r2SCAN run on SrRhGeSi₂ (space group I4mm) finished: reflectance at 450 nm = 44 %, reflectance at 550 nm = 51 %, reflectance at 633 nm = 62 %, reflectance at 650 nm = 63 %
r2SCAN run on V4IrGaC2 (space group P-6m2) finished: mean atoms-in-molecules (AIM) charge on V = 1.29 e, mean atoms-in-molecules (AIM) charge on Ir = -1.02 e, mean atoms-in-molecules (AIM) charge on Ga = -0.62 e, mean atoms-in-molecules (AIM) charge on C = -1.77 e
r2SCAN run on lutetium scandium oxide (LuScO₃) (space group Pnma) finished: principal EFG component Vzz at the Lu site = -23.5 ×10²¹ V/m², asymmetry parameter η of the Lu EFG tensor = 0.85, magnitude of CQ(Lu) = 1981 MHz, position of the highest-frequency peak in the lutetium NQR spectrum = 391 MHz, principal EFG component Vzz at the Sc site = 2.31 ×10²¹ V/m², asymmetry parameter η of the Sc EFG tensor = 0.69
r2SCAN run on NiCu₇ (space group Fm3̄m) finished: CIE L* = 86, CIELAB a* = 0.00, b* value = 7, C* = 7
r²SCAN+U run on GaVMoO₆ (space group P4₂nm) finished: principal EFG component Vzz at the Ga site = -4.24 ×10²¹ V/m², asymmetry parameter η of the Ga EFG tensor = 0.68, magnitude of CQ(Ga) = 17.5 MHz, position of the highest-frequency peak in the gallium NQR spectrum = 9.40 MHz, principal EFG component Vzz at the V site = 4.40 ×10²¹ V/m², asymmetry parameter η of the V EFG tensor = 0.31
HSE06 run on CsBaFe3F12 (space group C2/c) finished: calculated smallest direct gap = 4.73 eV
r²SCAN+rVV10 run on BaPd₂As (space group I4₁/amd) finished: interband contribution to ε2 at 0.5 eV = 24, interband contribution to ε2 at 0.75 eV = 13, interband contribution to ε2 at 1 eV = 8.3, interband contribution to ε2 at 1.25 eV = 9.3, interband contribution to ε2 at 1.5 eV = 17, interband contribution to ε2 at 2 eV = 11
r2SCAN run on Ti₂FeIrSb₂ (space group R3m) finished: orbital-resolved DOS at EF for Ti 3d (eV⁻¹ per Ti atom) = 0.46, orbital-resolved DOS at EF for Fe 3d (eV⁻¹ per Fe atom) = 0.93, orbital-resolved DOS at EF for Ir 5d (eV⁻¹ per Ir atom) = 0.12, orbital-resolved DOS at EF for Sb 5s (eV⁻¹ per Sb atom) = 0.004, orbital-resolved DOS at EF for Sb 5p (eV⁻¹ per Sb atom) = 0.087